compound; space group; system; method; remark; result
vacancy-compensated Sr-doped Pca2₁ ZrO2 (Sr on 6.25% of cation sites, vacancies on 3.12% of O sites) with the dopants filling adjacent cation planes normal to b in turn; -; homogeneous switching, Pca2_1 → Pbcm → Pca2_1 with O crossing the cation planes, stress-free Zr30Sr2O62 cell; r2SCAN; "the same calculation in r2SCAN+rVV10 missed its lab check; real films switch at far lower fields"; "intrinsic coercive field for forward switching, from the steepest slope of the energy path 18.0 MV/cm; homogeneous-switching coercive field from the path's steepest slope, backward 18.0 MV/cm"
aqueous oxidation of the Si-Si bond of Si(SiH3)(CH3)(OH)-SiH3 (a cluster model of silicon with carbon) by H2O2; -; 1 M etchant, +3 explicit H2O, multi-step oxidation; r²SCAN-D4/SMD//B3LYP-D4; this method missed its lab check; "ΔG‡ at 25 °C (maximum rise in G from the reactants or any prior minimum) 88.9 kJ/mol; log10 of the pseudo-first-order Eyring rate constant per bond in s⁻¹ at 25 °C and 1 mol/L etchant -2.8"
clean (110) surface of tungsten; -; "reaction C2H5S* → C2H5* + S* at a full inhibitor layer of diethyl sulfide (bound by Et2S → C2H5S* + C2H5*; 2.7 per nm²), supercell area of 1.48 nm²"; rev-vdW-DF2//r²SCAN+rVV10; r2SCAN+rVV10 missed its lab check on layers' densities and losses; activation energy 0.25 eV
baddeleyite (ZrO2); -; H interstitial defect (H_i), spin magnetic moments of 1 and 0 μB in charge states 0 and -1, respectively, metastable in charge state 0; HSE06; "one charge is never the lowest (negative U); such values missed their lab check"; luminescence band width at 0 K for capture of an electron by the defect with charge 0 0.63 eV
amorphous Ga-Zn oxide (Ga:Zn = 2:1); -; "Ga atom (bonded to 4 O; 2.51 Å from the defect) at an O vacancy holding one H (charge +1; as H on metal; the missing O was bonded to 2 Ga and 1 Zn; nearest metals Ga at 1.8 Å, Zn at 2.0 Å, Ga at 2.5 Å, Zn at 3.1 Å and Ga at 3.3 Å)"; r2SCAN; "such values missed their lab check; a learned potential made the glass"; "⁷¹Ga quadrupole coupling constant (C_Q) 42.3 MHz; asymmetry parameter η of the electric field gradient tensor 0.59"
CH3NH2 adsorbed on the Ru(10-15) surface; -; -; rev-vdW-DF2; -; "d_min(N–Ru), adsorbate N to surface Ru 2.17 angstrom; C–H bond distance in the adsorbate 1.10 angstrom; C–N bond distance in the adsorbate 1.48 angstrom; N–H bond distance in the adsorbate 1.03 angstrom"
Re at the bcc-Mo Σ17 (530)[001] symmetric tilt grain boundary; -; one segregated atom for every 0.87 nm² of boundary; RPBE; only its sign in r2SCAN was checked against measurements; ΔW_sep per solute atom (Rice-Wang), solute at the most stable site of either fracture surface, negative for embrittlement 0.25 eV
Sc-doped polar orthorhombic Hf0.5Zr0.5O2 (Pca2₁) with Sc on 6.25% of cation sites and charge-compensating vacancies on 1.56% of O sites; -; fully relaxed, single Hf15Zr15Sc2O63 SQS; r²SCAN+rVV10; -; "Q_Bader(Sc), mean 2.12 e; Q_Bader(Hf), mean 2.73 e; Q_Bader(Zr), mean 2.69 e; Q_Bader(O), mean -1.36 e"
the gas-phase reaction CH3NHCN → CH2NCN + H2; -; -; transition-state theory on CCSD(T)//PBE0-D3(BJ) with Lindemann falloff; the same calculation in ωB97M-V missed its lab check on main-group rates; lg(k/s⁻¹) at 300 °C in 100 Pa of N2 -23.7
gaseous tBu; -; name: tert-butyl radical; ωB97M-V//ωB97X-D3(BJ); the ion is at best metastable; "C 2p AO contribution to the excess-electron MO (optimized anion) 62 %; H 1s AO contribution to the excess-electron MO (optimized anion) 22 %; C 2s AO contribution to the excess-electron MO (optimized anion) 8 %; portion of the geometry-optimised anion's extra-electron orbital falling outside the shells occupied in the free atoms 8 %; root-mean-square (RMS) radius of the orbital occupied by the extra electron in the geometry-optimized anion 1.9 angstrom"
amorphous InGaZnO4 of low density (4.75 g/cm³); -; "In atom (bonded to 5 O; 3.73 Å from the defect) at interstitial H (charge +1; as a hydroxyl; nearest metals Ga at 2.4 Å, In at 2.7 Å, Zn at 2.9 Å, In at 2.9 Å and Zn at 3.2 Å)"; HSE06 on r²SCAN geometries; "such values missed their lab check, which had only other elements; a learned potential made the glass"; ¹¹⁵In C_Q 247 MHz
the gas-phase reaction Zr(NMe2)3(dmp) → Zr(NMe2)3 + dmp; -; dmp: 3-dimethylaminopropyl; a collision-limit estimate on ωB97M(2)//PBE0-D3(BJ); not checked against measurements; "log10 k∞ (s⁻¹), upper bound, 200 °C -16.5; log10 k∞ (s⁻¹), upper bound, 300 °C -9.8; log10 k∞ (s⁻¹), upper bound, 400 °C -5.2"
AlClF2 adsorbed on an aluminum-terminated γ-TiAl(110) slab; -; -; detailed balance with unit sticking on RPBE//rev-vdW-DF2; the same calculation in rev-vdW-DF2 missed its lab check on binding energies; "base-10 logarithm of the desorption rate constant in s⁻¹ at 200 °C 0.9; base-10 logarithm of the desorption rate constant in s⁻¹ at 300 °C 3.7; base-10 logarithm of the desorption rate constant in s⁻¹ at 400 °C 5.6"
atomic zinc adsorbed on copper (111); -; -; rev-vdW-DF2; this method missed its lab check on binding energies; "G_ads (harmonic), 10 Pa, 200 °C -0.15 eV; G_ads (harmonic), 10 Pa, 300 °C 0.04 eV; G_ads (harmonic), 10 Pa, 400 °C 0.24 eV"
SiBr3CH3 adsorbed on Si-terminated hexagonal MoSi2(10-11); -; -; rev-vdW-DF2; -; "C–H bond distance in the adsorbate 1.10 angstrom; C–Si bond distance in the adsorbate 1.85 angstrom; maximum Si–Br bond distance in the adsorbate 2.24 angstrom"
hydroxylated (101) surface of α-cristobalite SiO2 with 4.9 single silanol groups nm⁻²; -; etch step (*O)3Si(OH) + H2O(g) + H2O(g) → (*O)2Si(OH)2 + *OH + H2O(g) (H2O breaking the Si-O back bond, with a second H2O as the proton's relay), cell area 1.63 nm²; RPBE//r²SCAN+rVV10; "r2SCAN+rVV10 missed its lab check on barriers; a higher saddle may lie on the way"; "ΔE‡ relative to the adsorbed state 1.89 eV; ETS relative to the separated reactants 1.16 eV; energy barrier of the back reaction from the adsorbed products 0.24 eV"
unmodified (-111) face of monoclinic-phase HfO2; -; reaction Hf(CH3COO)4* + 4 H* (on O) → Hf vacancy holding 4 H + Hf(CH3COO)4(g) at a top Hf atom (originally bonded to 6 O), cell area 1.31 nm²; RPBE//r²SCAN+rVV10; "not checked against measurements; a state may be metastable; crowded by its periodic images; the last uptake includes an O atom's return to its site"; desorption energy (E_des) of the etch product 2.00 eV
α-Al2O3; R-3c; Si on Al's site next to interstitial O, charge -1; r2SCAN; such values missed their lab check, which had only other elements; "ΔEB(Al 2p) w.r.t. perfect bulk (initial-state approx., 1 atom, 1.5 Å from defect center) -0.17 eV; ΔEB(Al 2p) w.r.t. perfect bulk (initial-state approx., 1 atom, 2.0 Å from defect center) -0.19 eV; ΔEB(Al 2p) w.r.t. perfect bulk (initial-state approx., 1 atom, 2.1 Å from defect center) -0.13 eV; ΔEB(Al 2p) w.r.t. perfect bulk (initial-state approx., 1 atom, 2.3 Å from defect center) -0.20 eV; ΔEB(Al 2p) w.r.t. perfect bulk (initial-state approx., 1 atom, 2.7 Å from defect center) -0.33 eV; ΔEB(Al 2p) w.r.t. perfect bulk (initial-state approx., 1 atom, 4.2 Å from defect center) -0.23 eV"
a-InZnO (In:Zn = 1:2); -; "In atom (neighbours O at 2.04, 2.08, 2.19, 2.19 and 2.24 Å; nearest metal Zn at 3.03 Å; 2.77 Å from the defect) at interstitial H (charge +1; as a hydroxyl; nearest metals Zn at 2.5 Å, In at 2.5 Å, In at 2.7 Å, In at 2.7 Å and In at 2.8 Å)"; r²SCAN ΔSCF; "not checked against measurements; a learned potential made the glass; without the cell's charged background, about 0.2 eV higher per unit of positive charge"; ΔEB(In 3d) with respect to the pristine-film In average -0.02 eV
asymmetric 48.2° grain boundary (5 -7 1)/(-1 -1 1) (Σ15) in fluorite AuAl2; -; -; r²SCAN + Landauer transport; this method missed its lab check on pure metals' clean boundaries; "RA product 1.46 fΩ m²; average probability that an electron coming from the (5 -7 1) grain is reflected 51.1 %; average probability that an electron coming from the (-1 -1 1) grain is reflected 53.1 %; area-normalized Landauer conductance 0.3559 ×10¹⁵ S/m²"
OH-terminated amorphous HfO2 (6.7 OH nm⁻²); -; "MoCl5 adsorbed on a full inhibitor layer of acetylacetone (enol) (bound by Hacac + OH* → C5H7O2* + H2O; 3.3 per nm²), less one molecule per cell,, supercell area of 1.19 nm²"; rev-vdW-DF2//r²SCAN+rVV10; "not checked against measurements; one patch of a glass that a learned potential made"; molecular E_ads, negative for exothermic adsorption -0.71 eV
interstitial O in a stack of amorphous Al2O3 between TiN(001) electrodes with 5.2 more O per nm²; -; 3.2 Å inside the electrode from interface 1, 8.6×10¹³ per cm²; HSE06; "one site in one model; only its sign was checked against measurements"; electron barrier shift (positive for an increase in effective work function) -0.06 eV
thermal ALD of CuAl2 on Al-terminated θ-CuAl2(001) from [CuI]3, then AlH(CH3)2; -; doses: 10 Pa for 2 s then 100 Pa for 10 s, with 5 s purges; a mean-field microkinetic model on rev-vdW-DF2 (worse than guessing on published processes); "this model missed its lab check; growth from the precursor alone may be false; saturation is unsure, as dense layers rebuild the surface; unlimited, CVD-like growth from an endless supply of gas, off the film's composition, with solid C favoured; the amount may depend on the film's assumed reach; the co-reactant alone keeps depositing its own metal"; "net growth per cycle of aluminum at a deposition temperature of 200 °C 110000 atoms/nm²; net growth per cycle of copper at a deposition temperature of 200 °C 80 atoms/nm²"
bare TiN(100); -; pyridine adsorbed, 1.16 nm² cell, gas at 10 Pa; transition-state theory on rev-vdW-DF2//r²SCAN+rVV10; not checked against measurements; log10(θ) at adsorption-desorption equilibrium for the intact molecule, 250 °C, reactions ignored -5.1